Calculated properties

Within r²SCAN+rVV10//rev-vdW-DF2, the surface reaction SiF(ads) → F(ads) + Si(ads) on Mo(111) (remark: the same calculation in rev-vdW-DF2 missed its lab check) is found to have an activation barrier relative to the adsorbed reactant of 0.16 eV.
the CH3NH* fragmentation step giving CH3* + NH* on an Ni(111) slab was studied in rev-vdW-DF2 (remark: this method missed its lab check), where its activation barrier relative to the adsorbed reactant equals 1.15 eV.
*Ru(C2H5) → *Ru(C2H4) + *H over Ru(10-11) was studied in r²SCAN+rVV10//rev-vdW-DF2 (remark: the same calculation in rev-vdW-DF2 missed its lab check; the barrier may be too low, as DFT didn't follow the whole path), where its activation barrier relative to the adsorbed reactant equals 0.25 eV.
Within optB88-vdW//rev-vdW-DF2, HCOOH* → CHOH* + O* on Rh(111) precovered with 6.0 Cl/nm² (surface cell area 1.01 nm²) (remark: the same calculation in rev-vdW-DF2 missed its lab check on clean surfaces' barriers) is found to have an activation barrier relative to the adsorbed reactant of 1.56 eV, an activation barrier for the back reaction starting from separately adsorbed products of 0.76 eV, a transition-state energy referenced to the vapour-phase reactant of 0.78 eV and an E_TS(covered) − E_TS(clean), both relative to the gas phase of 0.51 eV.
Within optB88-vdW//rev-vdW-DF2, the elementary step SiClF3* → SiClF2* + F* on the Si-terminated (011) surface of MnP-type RhSi (axes b < a < c) (remark: the same calculation in rev-vdW-DF2 missed its lab check) is found to have an activation barrier relative to the adsorbed reactant of 0.76 eV and a transition-state energy referenced to the vapour-phase reactant of 0.36 eV.
Within rev-vdW-DF2, the reaction Ni(EtCp)2* → Ni(cyclo[C(CHCH3)CHCHCHCH])(EtCp)* + H* on Ni/Si-terminated NiSi(111) (remark: this method missed its lab check) is found to have an activation barrier relative to the adsorbed reactant of 0.95 eV and a transition-state energy referenced to the vapour-phase reactant of -1.20 eV.
scission of CH3C(CH2)NH2* into CH2C(CH2)NH2* and H* on the (100) face of the δ phase of Ni2Si terminated by Ni (axes b < a < c) was studied in r²SCAN+rVV10//rev-vdW-DF2 (remark: the same calculation in rev-vdW-DF2 missed its lab check), where its activation barrier relative to the adsorbed reactant equals 0.96 eV and its transition-state energy referenced to the vapour-phase reactant equals -1.17 eV.
Within RPBE//rev-vdW-DF2, amidinate ligand loss from Al(N(CH3)2)2(Me-amd)* to give Al(N(CH3)2)2* and Me-amd* on Al/Ir-terminated IrAl(110) (Me-amd: N,N'-dimethylacetamidinate) is found to have an activation barrier relative to the adsorbed reactant of 0.63 eV and a transition-state energy referenced to the vapour-phase reactant of 0.20 eV.
Within r²SCAN+rVV10//rev-vdW-DF2, the reaction Co(NO)* → Co* + NO* on Co(0001) (remark: the same calculation in rev-vdW-DF2 missed its lab check; a ligand is bound by another atom than usual) is found to have an activation barrier relative to the adsorbed reactant of 0.10 eV.
Within r²SCAN+rVV10//rev-vdW-DF2, SiClI2_ads → SiI2_ads + Cl_ads on silicon-terminated CoSi2(111) (remark: the same calculation in rev-vdW-DF2 missed its lab check) is found to have an activation barrier relative to the adsorbed reactant of 0.28 eV.
Within r²SCAN+rVV10//rev-vdW-DF2, Ir–I bond scission of IrI* to Ir* + I* over Ir(111) (remark: the same calculation in rev-vdW-DF2 missed its lab check) is found to have an activation barrier relative to the adsorbed reactant of 0.41 eV.
Within r²SCAN+rVV10//rev-vdW-DF2, MoF4(ads) → MoF3(ads) + F(ads) on Si-terminated tetragonal MoSi2(112) (remark: the same calculation in rev-vdW-DF2 missed its lab check; the saddle is mainly another motion than the bond's breaking) is found to have an activation barrier relative to the adsorbed reactant of 0.23 eV.
Within optB88-vdW//rev-vdW-DF2, AlClF_ads → AlCl_ads + F_ads on aluminum-terminated Al3Ta(110) (remark: the same calculation in rev-vdW-DF2 missed its lab check) is found to have an activation barrier relative to the adsorbed reactant of 0.67 eV.
Within optB88-vdW//rev-vdW-DF2, the surface reaction SiCl2I* → SiCl2* + I* on the Si-terminated IrSi(011) surface (axes b < a < c) (remark: the same calculation in rev-vdW-DF2 missed its lab check) is found to have an activation barrier relative to the adsorbed reactant of 0.24 eV.
the reaction CHCHCHCHCHCHCHCH* → CHCHCHCHCHCHCCH* + H* on Cu(111) was studied in optB88-vdW//rev-vdW-DF2 (remark: the same calculation in rev-vdW-DF2 missed its lab check), where its activation barrier relative to the adsorbed reactant equals 1.54 eV.
the reaction H2* → 2 H* on Si-terminated TaSi2(10-12) was studied in r²SCAN+rVV10//rev-vdW-DF2 (remark: the same calculation in rev-vdW-DF2 missed its lab check; DFT didn't follow the whole path), where its activation barrier relative to the adsorbed reactant equals 0.54 eV and its transition-state energy referenced to the vapour-phase reactant equals 0.49 eV.
the reaction C2H2* → 2 CH* on Al-terminated θ-CuAl2(001) was studied in optB88-vdW//rev-vdW-DF2 (remark: the same calculation in rev-vdW-DF2 missed its lab check; the surface itself rearranges), where its activation barrier relative to the adsorbed reactant equals 1.19 eV and its transition-state energy referenced to the vapour-phase reactant equals -1.06 eV.
the reaction Ti(N(CH3)2)(NH3)(Cp)* → Ti(HN(CH3)2)(NH2)(Cp)* on N/Ti-terminated TiN(100) was studied in r²SCAN+rVV10//rev-vdW-DF2 (remark: the same calculation in rev-vdW-DF2 missed its lab check; further bonds break past the saddle), where its activation barrier relative to the adsorbed reactant equals 1.02 eV.
Within RPBE//rev-vdW-DF2, CH3N(CH3)CH2CN(CH3)CH3(ads) → CH3N(CH3)CH2C(ads) + N(CH3)2(ads) on mixed-terminated (Al/Ni) NiAl(110) is found to have an activation barrier relative to the adsorbed reactant of 0.45 eV.
TaI2* + NH* formation from Ta(NH)I2* on the (10-11) plane of ε-TaN with a terminating N layer was studied in rev-vdW-DF2 (remark: this method missed its lab check; the saddle has no imaginary mode on a rigid slab), where its activation barrier relative to the adsorbed reactant equals 0.93 eV.
Within rev-vdW-DF2, decomposition of surface-bound Si2H6 to SiH3SiH2* and H* on Ru/Si-terminated CsCl-type RuSi (110) (remark: this method missed its lab check; an adsorbate has partly split; it probably has a faster way to split) is found to have an activation barrier relative to the adsorbed reactant of 0.52 eV.
Within r²SCAN+rVV10//rev-vdW-DF2, SiBr4_ads → SiBr3_ads + Br_ads on silicon-terminated NbSi2(10-12) (remark: the same calculation in rev-vdW-DF2 missed its lab check) is found to have an activation barrier relative to the adsorbed reactant of 0.37 eV and a transition-state energy referenced to the vapour-phase reactant of -0.14 eV.
the reaction Sc(Me-amd)2* → Sc(Me-amd)* + Me-amd* on Al/Sc-terminated Al3Sc(111) (Me-amd: N,N'-dimethylacetamidinate) was studied in RPBE//rev-vdW-DF2, where its activation barrier relative to the adsorbed reactant equals 1.19 eV.
Within RPBE//rev-vdW-DF2, the surface reaction CH3C* → CH2C* + H* on the Si-terminated PtSi(011) surface (axes b < a < c) (remark: the surface itself rearranges) is found to have an activation barrier relative to the adsorbed reactant of 0.93 eV.